With r2SCAN+rVV10, we obtain for ordered Rb0.5K0.5AsS2 [C2] a shortest As–S distance of 2.25 angstrom, a shortest K–S distance of 3.24 angstrom and a shortest Rb–S distance of 3.24 angstrom.